Computed values

[DFT-HSE06] KMg2ReN4 (Pmn21): calculated smallest valence-to-conduction band separation at the same k-point = 3.76 eV, calculated band gap in the presence of spin-orbit coupling = 3.47 eV, calculated smallest direct gap including spin–orbit coupling (SOC) = 3.71 eV
[DFT-HSE06] Li3FeIrO5 (P-1): calculated smallest valence-to-conduction band separation at the same k-point = 1.61 eV, calculated band gap in the presence of spin-orbit coupling = 1.56 eV
[r2SCAN+rVV10] Ba4As2BrCl (P2/m): calculated smallest valence-to-conduction band separation at the same k-point = 1.28 eV
[DFT-HSE06] Cs2UI6 (Fm-3m): calculated smallest valence-to-conduction band separation at the same k-point = 2.60 eV